Q: What does r²SCAN+rVV10 give for trigonal Li$_4$Lu$_5$Po$_8$Te$_2$ (P-3m1, no. 164)?
A: The magnetic moment is 0.00 Bohr magnetons per atom.

Q: What does DFT (LDA) give for tetragonal AcNiGe$_3$ (I4mm, no. 107)?
A: The magnetic moment is 0.00 Bohr magnetons per atom.

Task: estimate the DFT-PBE result for Pd4ZnGa2Al (P4/mmm).
Answer: magnetic moment 0.00 Bohr magnetons per atom

Q: What does rev-vdW-DF2 give for trigonal Sr$_2$TeI$_2$ (P-3m1, no. 164)?
A: The magnetic moment is 0.00 Bohr magnetons per atom.

Task: estimate the DFT-r2SCAN result for La3ThPO5 (P3m1).
Answer: magnetic moment 0.00 Bohr magnetons per atom

Q: What does DFT-r2SCAN give for tetragonal Au2Th2Ba (I4/mmm, #139)?
A: The magnetic moment is 0.00 Bohr magnetons per atom.

Task: estimate the DFT-r2SCAN result for Ba4Sr15O19 (P-1).
Answer: magnetic moment 0.00 Bohr magnetons per atom

Task: estimate the DFT-r2SCAN result for tetragonal Na$_7$O$_2$Br$_3$ (I4/mmm, no. 139).
Answer: magnetic moment 0.00 Bohr magnetons per atom

Task: estimate the DFT-r2SCAN result for monoclinic rubidium tantalate.
Answer: magnetic moment 0.00 Bohr magnetons per atom

Q: What does DFT-r2SCAN give for hexagonal ThUGa$_3$Al$_3$ (P-6m2, no. 187)?
A: The magnetic moment is 0.00 Bohr magnetons per atom.

Task: estimate the DFT-PBE result for Lu4YON4 (I4/m).
Answer: magnetic moment 0.00 Bohr magnetons per atom

Task: estimate the DFT-r2SCAN result for cubic Al$_4$C$_3$ (tetraaluminium tricarbide) (Fd-3m, no. 227).
Answer: magnetic moment 0.00 Bohr magnetons per atom

Q: What does r²SCAN+rVV10 give for Tl3PO4 (P63)?
A: The magnetic moment is 0.00 Bohr magnetons per atom.

Task: estimate the DFT-r2SCAN result for orthorhombic Ba$_2$MgSn$_2$ (Cmcm, no. 63).
Answer: magnetic moment 0.00 Bohr magnetons per atom

Task: estimate the r²SCAN+rVV10 result for Cs2Ag2IBr3 (P-4m2).
Answer: magnetic moment 0.00 Bohr magnetons per atom

Q: What does DFT-r2SCAN give for HfRuGa3 (Pm-3m)?
A: The magnetic moment is 0.00 Bohr magnetons per atom.

Q: What does DFT-r2SCAN give for monoclinic Sr$_3$H$_4$(BH$_4$)$_2$ (C2/c, no. 15)?
A: The magnetic moment is 0.00 Bohr magnetons per atom.

Task: estimate the r²SCAN+rVV10 result for rhombohedral NaLaPo$_2$ (R-3m, no. 166).
Answer: magnetic moment 0.00 Bohr magnetons per atom

Q: What does DFT-r2SCAN give for triclinic Rb$_{26}$Si$_6$O$_{25}$ (P-1, no. 2)?
A: The magnetic moment is 0.00 Bohr magnetons per atom.

Task: estimate the DFT-r2SCAN result for orthorhombic Ca$_2$Rh$_5$B$_4$ (Fmmm, no. 69).
Answer: magnetic moment 0.00 Bohr magnetons per atom

Task: estimate the DFT-PBE result for orthorhombic LuPt (Cmcm, no. 63).
Answer: magnetic moment 0.00 Bohr magnetons per atom

Task: estimate the DFT-r2SCAN result for Hf3NbN5 (Cm).
Answer: magnetic moment 0.00 Bohr magnetons per atom

Task: estimate the DFT-r2SCAN result for CuNb2PS2 (P63mc).
Answer: magnetic moment 0.00 Bohr magnetons per atom

Task: estimate the DFT-PBE result for Sr2Ce4Rh11 (P-3m1).
Answer: magnetic moment 0.00 Bohr magnetons per atom

Q: What does DFT-r2SCAN give for orthorhombic KTeF$_5$ (potassium pentafluorotellurate(IV)) (Pbcm, no. 57)?
A: The magnetic moment is 0.00 Bohr magnetons per atom.

Task: estimate the HSE06+D3 result for Tl2Cu2GeS4 (Ccce).
Answer: magnetic moment 0.00 Bohr magnetons per atom

Q: What does r²SCAN+rVV10 give for monoclinic Ca$_4$Bi$_2$Te (Cc, no. 9)?
A: The magnetic moment is 0.00 Bohr magnetons per atom.

Q: What does DFT-r2SCAN give for KTbS2 (R-3m) (remark: 4f moments left out)?
A: The magnetic moment is 0.00 Bohr magnetons per atom.

Task: estimate the r²SCAN+rVV10 result for TlSe-type InGaSe$_2$ (I4/mcm, no. 140).
Answer: magnetic moment 0.00 Bohr magnetons per atom

Q: What does DFT-r2SCAN give for alpha-cadmium(II) sulfate?
A: The magnetic moment is 0.00 Bohr magnetons per atom.

Q: What does DFT-r2SCAN give for tetragonal CaY$_4$Pd$_2$Bi (I4/mcm, no. 140)?
A: The magnetic moment is 0.00 Bohr magnetons per atom.

Task: estimate the DFT-PBE result for tetragonal MgHg$_2$ (I4/mmm, no. 139).
Answer: magnetic moment 0.00 Bohr magnetons per atom